Computed values

Formula; System; Theory; Remark; Valence band maximum below the vacuum level [eV]
PdSeO₃; sheet; DFT (PBEsol); -; 5.33
HfNBr; sheet, biaxial in-plane strain ε = +2%; PBE0@PBE; -; 7.27
VSeTe; sheet; DFT (PBEsol); -; 5.30
InBiSe₃; sheet, uniaxial strain εyy = +1.2%, y in-plane and ⊥ shortest lattice vector; HSE06@PBE; -; 6.07
TiS₂; sheet; r2SCAN meta-GGA; -; 6.12
Sn₂S₃Se; sheet; HSE06@PBE; doubtful; 6.72
Sb4S3Se3; sheet; PBE+D3; doubtful; 5.56
Sc2Sb2SeS3Te2; sheet; r2SCAN meta-GGA; doubtful; 6.30
SnGeSb₄Te₈; sheet, uniaxial strain εyy = -1.6%, y in-plane and ⊥ shortest lattice vector; HSE06 hybrid DFT; doubtful; 5.28
CuCl; sheet; DFT (PBEsol); -; 5.40
GeSb₂Se₄; sheet, uniaxial strain εyy = -1%, y in-plane and ⊥ shortest lattice vector; DFT-LDA; doubtful; 4.85
CoCdBr₄; sheet, biaxial in-plane strain ε = -2%; DFT (PBE); -; 6.16
TiZrSeS₃O₂; sheet; DFT-LDA; doubtful; 5.37
MoTe₂; sheet, biaxial in-plane strain ε = -1%; MS2; -; 4.96
ScGe2SbS5; sheet; HSE06 hybrid DFT; doubtful: the run may have ended in a false, metastable or unconverged electronic or spin state; 6.68
GeSb2Se2Te2; sheet, +2% uniaxial strain in its plane, at right angles to a shortest lattice vector, other dimensions held; r2SCAN meta-GGA; doubtful; 4.57
MoSe₂; sheet; DFT (PBEsol); -; 5.36
GaTe; sheet; HSE06@PBE; -; 5.65
Sb₂SeTe₂; sheet, biaxial in-plane strain ε = +1.2%; r2SCAN meta-GGA; -; 5.21
ZrHfSiGeTe₈; sheet, at the lattice parameters of HfTiSiGeTe₈; DFT (PBE); doubtful; 4.59
Sn₂SSe₃; sheet; MS2; doubtful; 6.14
Bi₂SeTe₂; sheet; DFT (PBEsol); -; 4.70
GaInSe₂; sheet, biaxial in-plane strain ε = +0.75%; DFT (PBEsol); doubtful; 6.02
Bi2Te3; sheet, -1% biaxial strain in its plane; HSE06@PBE; -; 5.63
BaBi2Te4; sheet; r2SCAN meta-GGA; -; 5.97
PbZnTe2; sheet; AM05; doubtful; 5.37
Ti₂Hf₂S₄TeSe₃; sheet, ε = +1.5% along the shortest lattice translation, zero transverse strain; DFT-LDA; doubtful; 5.66
ZrHf₂S₆; sheet; HSE06@PBE; -; 6.87
SnHfSiGeTe₈; sheet; r2SCAN meta-GGA; doubtful; 4.88
ZrHf₃Se₈; sheet, biaxial in-plane strain ε = +2.25%; WC; -; 5.77
GeSc₂Se₂Te₂; sheet; DFT (PBE); doubtful; 5.90
PbSO₄; sheet, at the lattice parameters of SnSO₄; HSE06@PBE; -; 9.23